Simulation summary

Q: What does r²SCAN give for NaTh3 in Pm-3m?
A: The mixing enthalpy (reference states: Th and Na, both in space group Fm-3m) is 407.1 meV atom⁻¹.